Simulation summary

[SCAN] MgScGa (space group P31m): density of states within about 0.4 eV of the Fermi level = 0.400 states/eV per atom